{"formula": "BaCu6As2", "sg": "P4/mmm", "case": "r2SCAN structure", "xc": "r2SCAN + spin-orbit coupling", "average Fermi velocity [×10⁵ m/s]": 6.86}
{"formula": "zinc-blende InAs", "sg": "F-43m", "case": "B on As's site", "xc": "r2SCAN+rVV10", "N_unpaired (q = 0)": 0.0, "N_unpaired (q = -1)": 1, "N_unpaired (q = -2)": 0.0, "B local moment for q = -1 (PAW sphere) [μ_B]": 0.07}
{"formula": "TiSi2", "sg": "No. 70", "case": "free-standing (111) slab, 0.5 nm thick,, with a the shortest axis and c the longest, 8 atomic layers, both faces Si-terminated and cut 0.28 Å above the next Si layer, 300 K, current along [10-1]", "xc": "RPBE on rescaled r2SCAN geometries", "remark": "not checked against measurements; partly reconstructed from the ideal cut", "Sharvin conductance per unit width with E_F shifted by -0.2 eV [G₀/nm]": 3.34, "Sharvin conductance per unit width with E_F shifted by -0.1 eV [G₀/nm]": 3.10, "Sharvin conductance per unit width with E_F shifted by +0.1 eV [G₀/nm]": 2.96, "Sharvin conductance per unit width with E_F shifted by +0.2 eV [G₀/nm]": 2.74}
{"formula": "amorphous indium gallium zinc oxide with an atomic ratio of In:Ga:Zn = 2:1:2", "case": "In atom (neighbours O at 2.16, 2.16, 2.16, 2.18, 2.27 and 2.38 Å; nearest metal Ga at 2.97 Å; 2.6 Å from the defect) at interstitial H (charge +1; as a hydroxyl; nearest metals In at 2.6 Å, In at 2.7 Å, Zn at 2.7 Å, Zn at 2.8 Å and Zn at 3.0 Å)", "xc": "HSE06 on r2SCAN geometries", "remark": "such values missed their lab check, which had only other elements; a learned potential made the glass", "¹¹⁵In quadrupolar coupling constant C_Q [MHz]": -142, "η_Q": 0.74}
{"formula": "Ga on Hf's site near the interface of amorphous HfO2 on amorphous InGaZn4O7", "case": "0.7 Å into the amorphous HfO2 from interface 1, at a site bonded to 5 O", "xc": "HSE06", "remark": "one site in one model; a metastable level; the glass itself may hold the carrier; this method missed its lab check", "defect level (+1/0) above E_V of a-InGaZn4O7 [eV]": 1.50, "E_CBM(a-InGaZn4O7) − ε(+1/0) [eV]": 0.97, "defect level (+1/0) above E_V of a-HfO2 [eV]": 1.22, "E_CBM(a-HfO2) − ε(+1/0) [eV]": 4.33}
{"formula": "Cu", "sg": "No. 225", "case": "Si_Cu–Si_Cu defect pair, 108-site supercell, 3.66 Å apart, on lattice sites 3.57 Å apart, sharing 4 host neighbours", "xc": "r2SCAN", "change in relaxation volume upon pair formation [Å3]": 0.0, "largest shift in position of any host atom [angstrom]": 0.02, "partial charge on silicon from Bader analysis [e]": 0.10, "minimum Si-Cu distance [angstrom]": 2.50, "off-center displacement of Si [angstrom]": 0.04}
{"formula": "low-density amorphous InGaZnO4 (5.24 g/cm³)", "case": "O atom (bonded to 2 Ga and 1 Zn at 1.83 to 1.98 Å), defect-free, quenched sample 7", "xc": "r2SCAN", "remark": "such values missed their lab check; a learned potential made the glass", "nuclear quadrupole coupling constant C_Q of ¹⁷O [MHz]": 5.63, "η_Q": 0.28}
{"formula": "the aqueous equilibrium [Ni(HO2)2(H2O)4] + HO2⁻ ⇌ [Ni(HO2)3(H2O)3]⁻ + H2O", "case": "ligand, in any protonation state: peroxide", "xc": "LC-ωPBE-D3(BJ)/SMD//B3LYP-D4 with no outer waters", "remark": "the same calculation in ωB97M-V/SMD missed its lab check; the method's mean absolute error on like measurements is 8.8 log units", "decadic logarithm of the complexation constant at 25 °C": 8.5}